According to DFT (r2SCAN), the (100) surface of BaPtP (P213) has a work function of 2.98 eV.
At the DFT (PBE) level, the BiLa2(001) surface (I4/mmm, #139) shows a work function of 2.46 eV.